Formula & Case & Functional & Remark & C_Q (e²qQ/h) of ⁶⁷Zn [MHz] \\
\hline
amorphous InGaZnO4 (cooled at 3 K/ps) & Zn atom (bonded to 4 O; 3.74 Å from the defect) at an O vacancy (charge 0; the missing O was bonded to 1 In, 1 Ga and 2 Zn; nearest metals Ga at 1.6 Å, Zn at 1.9 Å, Zn at 2.5 Å, In at 2.5 Å and Ga at 3.5 Å) & HSE06 on r2SCAN geometries & such values missed their lab check; a learned potential made the glass & 27.2 \\